Calculated properties

crystal & symmetry & system & method & remark & result \\
\hline
ordered SrSe$_{0.5}$S$_{2.5}$ & No. 1 & - & HSE06 & doubtful: it includes the strain energy of another functional's geometry & energy of mixing from SrSe3 and SrS3 in the Pc structure 0.389 meV/atom \\
CsLiGeF6 & P312 & -3% biaxial strain in the (0001) plane & BEEF-vdW & - & calculated band gap 5.8 eV \\
barium phosphide (Ba$_2$P) & No. 58 & - & HSE06 & - & volume 46 Å³ per atom \\
CdPbBi₂ & I4̄2d & - & PET-OMAD-S (machine-learned potential) & - & bulk modulus 34 GPa \\